We ran r²SCAN on tetragonal SnRh₂U₂ (space group P4/mbm) and found that its Fermi-level DOS projected onto U 6d orbitals (per eV per U atom) is 0.53, its Fermi-level DOS projected onto U 5f orbitals (per eV per U atom) is 1.47, its Fermi-level DOS projected onto Rh 4d orbitals (per eV per Rh atom) is 0.28, its Fermi-level DOS projected onto Sn 5s orbitals (per eV per Sn atom) is 0.032 and its Fermi-level DOS projected onto Sn 5p orbitals (per eV per Sn atom) is 0.27.